DFT results

Crystal	Symmetry	Case	Functional	Ionization potential [eV]
Zr₂TiS₆	C2/m	ultrathin sheet, layer count 1	DFT (r2SCAN)	6.53